Calculations on TiSn3S7Se (space group R3m) (-2% uniaxial strain along [0001]) with r2SCAN yield an electron effective mass m* of 0.57 m_0.
With LAK, we obtain for the niobium vanadium oxide NbVO<sub>5</sub> (space group Cc) (+2% uniaxial strain along [010]) a calculated energy band gap of 2.49 eV.
Calculations on CIN (space group R3m) with HSE06+D3 yield an electron effective mass m* of 0.89 m_0.
Calculations on Cs2LiLaI6 (space group Fm-3m) with r2SCAN yield a formation enthalpy of -1.86 eV/atom.
Calculations on the tantalum vanadium silicide TaV<sub>2</sub>Si<sub>6</sub> (space group C222) (+1.5% biaxial strain in the (001) plane) with PBEsol+DMFT yield a largest lasting magnetic moment of any d shell in the paramagnetic regime of 0.205 Bohr magnetons, a largest equal-time local magnetic moment of any d shell of 1.845 Bohr magnetons and a quasiparticle mass enhancement 1/Z of 1.169.
With rVV10, we obtain for C<sub>12</sub>H<sub>18</sub>P<sub>2</sub>O<sub>5</sub> (space group P1) (at 1.5 GPa) a lattice constant a of 4.528 angstrom, a lattice parameter b of 5.518 angstrom, a c lattice constant of 13.26 angstrom, a mass per unit volume of 1.611 g/cc and an average distance from each atom to its closest neighbor of 1.110 angstrom.
Calculations on YAgAl (space group Pnma) with PET-OMat-S (machine-learned potential) yield a cell volume per atom of 21.6 Å3/atom.
Calculations on LaIr<sub>2</sub>Ga<sub>2</sub> intermetallic (space group I4/mmm) with PBEsol yield a formation enthalpy of -0.70 eV/atom.
With SevenNet-l3i5+D3(BJ) (machine-learned potential), we obtain for antiferrodistortive SrTiO<sub>3</sub> (+1.5% biaxial strain in the (110) plane, other dimensions held) an E(ε) − E(0) of 6.824 meV atom⁻¹ and an average in-plane stress (tensile positive) of 5.847 GPa.
With HSE06+D3, we obtain for C<sub>6</sub>H<sub>4</sub>F<sub>8</sub>N<sub>2</sub>O<sub>6</sub> (space group P-1) (-0.8% biaxial strain in the (100) plane) a longest O–neighbour distance in the first coordination sphere of 1.424 angstrom and a strain perpendicular to the (100) plane of 0.557 %.
Calculations on TiTaSTe<sub>3</sub> (space group P3m1) (on the lattice of ZrTaSTe3) with LDA yield an electronic DOS in a window of about ±0.2 eV centered on the Fermi energy of 0.720 states/eV per atom.
Calculations on Mn<sub>2</sub>PdIn intermetallic (space group F-43m) with SevenNet-l3i5 (machine-learned potential) yield a formation enthalpy of -0.02 eV/atom.
Calculations on the tin sulfide Sn<sub>3</sub>S (space group Pmm2) with PBEsol (remark: doubtful) yield an electronic DOS in a window of about ±0.2 eV centered on the Fermi energy of 0.399 states/eV per atom and a mean Fermi speed of 6.972 10⁵ m/s.
With HSE06, we obtain for the lead niobium zirconium oxide Pb<sub>3</sub>Nb<sub>2</sub>ZrO<sub>9</sub> (space group P-3m1) a calculated energy band gap of 0.00 eV.
With MACE-MPA-0 (machine-learned potential), we obtain for tetragonal YMn₂PbSi (space group I4mm, #107) (remark: not the ground state) a formation enthalpy of -0.21 eV/atom.
Calculations on a sheet of SnZnSe2 (+1.2% biaxial strain in its plane) with PBEsol (remark: doubtful) yield a conduction band minimum below the vacuum level of 4.12 eV.